formula & space group & system & method & remark & E_form [eV per atom] \\
\hline
Hf3TaSiGe & Ama2 & - & HSE06 & doubtful: it includes the strain energy of another functional's geometry & -0.72 \\
Rb2Na2Li2SbP & Pm & - & PBEsol & - & -0.40 \\
In4Bi & P-3m1 & - & LDA & doubtful: it includes the strain energy of another functional's geometry & 0.03 \\
Co2Pt2Ni3 & C2/m & - & PBEsol & - & -0.06 \\
Ti15Ru & Pm-3m & - & PET-OMat-S (machine-learned potential) & - & -0.03 \\
CaGa2S4 & I422 & - & PBEsol & - & -1.12 \\
TaAg3 & P-6m2 & - & HSE06 & - & 0.21 \\
Mo4CrMn3 & P4/mmm & - & r²SCAN & doubtful & 0.21 \\
Al7P2As3Sb2 & R3m & - & PBEsol & - & -0.33 \\
Au2Ga2S3Te & C2 & - & MACE-MPA-0 (machine-learned potential) & - & -0.34 \\
SrPdF6 & R-3m & - & r²SCAN & - & -2.58 \\
CuP2VS6 & P2/c & - & MACE-MPA-0 (machine-learned potential) & not the ground state; doubtful: it includes the strain energy of another functional's geometry & -0.35 \\
Ni3Au2AgGa2 & Amm2 & - & PBEsol & - & -0.09 \\
ZrNbPt2Pd4 & P4/mmm & - & rev-vdW-DF2 & - & -0.66 \\
Sc2GeCl2 & R-3m & - & r²SCAN+D3(BJ) & - & -1.79 \\
Ag4Cu5Al3 & P3m1 & - & PBEsol & - & -0.06 \\
Sr2OsBiO6 & R-3 & - & MACE-MPA-0 (machine-learned potential) & - & -2.00 \\
Mn2CrSi & I4/mmm & - & LDA & doubtful & -0.22 \\
InScGe2O7 & C2/m & C2 order with 67% unlike pairs & MACE-MPA-0 (machine-learned potential) & - & -2.24 \\
Na2Li2TiS2O2 & C2/m & - & r²SCAN & - & -1.87 \\
ordered Sn0.5Ge0.5Te & R-3m & - & HSE06 & doubtful: it includes the strain energy of another functional's geometry & -0.14 \\
MgCdZnTe3 & P63mc & - & HSE06 & - & -0.72 \\
C24H14N2O2S2 & P21/c & - & revTPSS & doubtful: it includes the strain energy of another functional's geometry & -0.05 \\
PrAuO3 & R-3c & - & PBEsol & - & -1.64 \\